Computed values

germanium adatom on a free-standing trigonal-prismatic (2H) MoS2 monolayer / r²SCAN+rVV10 (remark: not checked against measurements) / formation energy when neutral (from diamond-structure Ge): 2.71 eV
I on Se's site in free-standing monolayer 2H-WSe2 / r²SCAN+rVV10 (remark: a lower bound, as the guest's own compounds aren't counted; not checked against measurements) / defect formation energy in the neutral charge state, W-rich limit, elemental solid I reference: 1.68 eV / defect formation energy in the neutral charge state, Se-rich limit, elemental solid I reference: 2.49 eV